Calculated properties

amorphous indium gallium zinc oxide with an atomic ratio of In:Ga:Zn = 2:1:3, Zn atom (bonded to 4 O; 3.69 Å from the defect) at an O vacancy holding one H (charge -1; as H on metal; the missing O was bonded to 1 In and 3 Zn; nearest metals In at 1.6 Å, Zn at 2.0 Å, Zn at 2.0 Å, Zn at 2.2 Å and Zn at 3.1 Å)
functional: HSE06 on r²SCAN geometries
remark: such values missed their lab check; a learned potential made the glass; it may ionize in a larger cell; metals trap two of the electrons, and in HSE06 such forms are almost never as stable as charge +1
quadrupole coupling C_Q of ⁶⁷Zn: 11.9 MHz

amorphous form of In2O3, O atom (of a hydroxyl; neighbours In at 2.11 Å (which has 6 O), In at 2.20 Å (6 O), In at 2.33 Å (6 O); H at 0.974 Å; 0.97 Å from the defect) at interstitial H (charge +1; as a hydroxyl; nearest metals In at 2.5 Å, In at 2.6 Å, In at 2.6 Å, In at 3.0 Å and In at 3.4 Å), 1 eV smearing, energy calibration from the experimental ZnO peak position
functional: LAK with a full core hole on r²SCAN geometries
remark: such values missed their lab check; a learned potential made the glass
onset of the O K-edge absorption (where the cross-section reaches 0.25 Mb): 533.98 eV
centroid of the O K-edge absorption (over 528 to 548 eV): 539.18 eV
peak energy of the O K-edge absorption (1st of 2 peaks): 536.2 eV
peak energy of the O K-edge absorption (2nd of 2 peaks): 541.9 eV

extra H atom at an interstitial site near the amorphous HfO2/amorphous In2O3 interface, z = 4.9 Å into a-In2O3 (z = 0 at interface 1), nearest bonded atoms 1 O at q = +1 and 1 In at q = -1
functional: HSE06 hybrid DFT
remark: one site in one model
net spin moment (charge state +1): 0.00 μB
length of the H atom's shortest bond, to O (charge state +1): 0.974 Å
intrinsic atomic orbital (IAO) charge of the H atom (charge state +1): 0.39 e

bare hexagonal La2O3(0001), ordered monolayer of the thiol C12H26S (R-SH → RS* + H*, R = dodecyl, H* on a surface anion), 3.74 molecules per nm², 2 per cell
functional: rev-vdW-DF2
remark: not checked against measurements; includes a rearrangement of the surface
reaction energy per molecule (from the uncoated surface and the gas, negative if favourable): -2.24 eV
reaction energy per area (from the uncoated surface and the gas, negative if favourable): -8.4 eV/nm²

the gas-phase dissociative ionization e⁻ + VCl3(OtBu) → VCl3 + OtBu⁺ (rearranged) + 2 e⁻
functional: r²SCAN-D4//ωB97X-D3(BJ)
remark: not checked against measurements
thermochemical threshold energy at 0 K: 9.60 eV

pristine Si(100) in the p(2×2) asymmetric-dimer structure, one impact of a neutral 35 eV Ar atom, at normal incidence, lateral offsets 1.79 Å from Si at the top and 0.84 Å from Si 1.4 Å down from the top, surface at 0 K
functional: PBEsol on r²SCAN geometries
remark: not checked against measurements; not converged with the k-mesh; one trajectory, not a mean
lasting energy change (of the relaxed slab and whatever left it, at rest, over the untouched slab and the free projectile): 5.24 eV

HfZrO4 in Pc, Ga on Hf's site next to Y on Zr's site, an ordered alloy, in its lowest form at each charge
functional: r2SCAN meta-GGA
remark: not checked against measurements
lowest principal value of the elastic dipole (positive if it expands the crystal) (charge 0): 5.6 eV
middle principal value of the elastic dipole (positive if it expands the crystal) (charge 0): 13.5 eV
highest principal value of the elastic dipole (positive if it expands the crystal) (charge 0): 15.9 eV

amorphous SiO2 surface with 4.1 OH groups per nm², band of the C-H stretch of CH2 bonded to C and N (the 3rd highest in wavenumber of 3 such; one mode per cell) at the reacting site after the step O-H* + SiMe3(NC4H8) → O-SiMe2(NC4H8)* + CH4, cell area 1.5 nm²
functional: r²SCAN+rVV10
remark: such values missed their lab check in r2SCAN+rVV10; one small patch, and a learned potential made the glass; the product may have lower forms
harmonic wavenumber: 2979 cm-1
anharmonic wavenumber (Morse estimate): 2844 cm-1
harmonic wavenumber with D in place of H: 2172 cm-1